DFT results

| Formula | Space group | Method | Result |
|---|---|---|---|
| cubic Pt<sub>6</sub>TaGd | Fm-3m | r2SCAN | density 19.08 g/cc; decomposition energy ΔE<sub>d</sub> (compound minus competing phases) 38 meV atom⁻¹; cohesive energy (E<sub>coh</sub>) 6.60 eV per atom; N(E<sub>F</sub>) 0.24 per eV per atom |
| trigonal Ta<sub>6</sub>Na<sub>2</sub>B<sub>3</sub>S<sub>6</sub> | P-31m | r2SCAN | density 7.93 g/cc; decomposition energy ΔE<sub>d</sub> (compound minus competing phases) 39 meV atom⁻¹; cohesive energy (E<sub>coh</sub>) 6.23 eV per atom; N(E<sub>F</sub>) 0.18 per eV per atom |
| monoclinic NiLiRb<sub>2</sub>F<sub>6</sub> | C2/m | r²SCAN+U | density 4.23 g/cc; decomposition energy ΔE<sub>d</sub> (compound minus competing phases) 18 meV atom⁻¹ |
| orthorhombic OsNaO<sub>3</sub> | Pnna | r2SCAN | density 7.29 g/cc; decomposition energy ΔE<sub>d</sub> (compound minus competing phases) 19 meV atom⁻¹; cohesive energy (E<sub>coh</sub>) 4.97 eV per atom |
| orthorhombic MoNbTi | Pmn2<sub>1</sub> | r2SCAN | density 7.83 g/cc; cohesive energy (E<sub>coh</sub>) 5.64 eV per atom; N(E<sub>F</sub>) 1.052 per eV per atom |
| Hg3ReO6 | P-1 | r²SCAN+rVV10 | density 8.36 g/cc; cohesive energy (E<sub>coh</sub>) 3.75 eV per atom |
| tetragonal RhNiScGe<sub>3</sub> | I4/mmm | r2SCAN | density 7.26 g/cc; decomposition energy ΔE<sub>d</sub> (compound minus competing phases) 33 meV atom⁻¹; cohesive energy (E<sub>coh</sub>) 4.90 eV per atom; N(E<sub>F</sub>) 0.37 per eV per atom |
| monoclinic MoCrMnO<sub>6</sub> | C2/m | r2SCAN | density 5.51 g/cc; decomposition energy ΔE<sub>d</sub> (compound minus competing phases) 22 meV atom⁻¹; cohesive energy (E<sub>coh</sub>) 5.44 eV per atom |
| orthorhombic FeCu<sub>4</sub>S<sub>5</sub> | Cmc2<sub>1</sub> | PBE | density 4.39 g/cc; decomposition energy ΔE<sub>d</sub> (compound minus competing phases) 37 meV atom⁻¹; cohesive energy (E<sub>coh</sub>) 3.68 eV per atom; N(E<sub>F</sub>) 0.64 per eV per atom |
| monoclinic IrPbCa<sub>2</sub>O<sub>6</sub> | Pc | r2SCAN | density 7.20 g/cc; cohesive energy (E<sub>coh</sub>) 5.06 eV per atom |
| Ba2EuNiTa2O9 | P3m1 | r²SCAN+U | density 8.25 g/cc; decomposition energy ΔE<sub>d</sub> (compound minus competing phases) 35 meV atom⁻¹ |
| triclinic Ba<sub>3</sub>SiO<sub>4</sub>Te | P1 | PBE | density 4.67 g/cc; cohesive energy (E<sub>coh</sub>) 5.41 eV per atom |